First-principles data

r2SCAN ΔSCF on r2SCAN+rVV10 geometries run on β-Si₃N₄ (0001) facet functionalized with NH₂ at 6.0/nm² and NH at 6.0/nm², C atom (in C5H5Ni; bonded to H and 2 C; one of 3 alike) of the adsorbed product of the step N-H* + NiCp2 → N-Ni(C5H5)* + CpH, at a coverage of 0.67/nm² (remark: its lab check passed, but had no case like this; the product may have lower forms) finished: core-level C 1s binding energy (from the vacuum level of the adsorbate-free surface, calibrated to one measured line) = 287.09 eV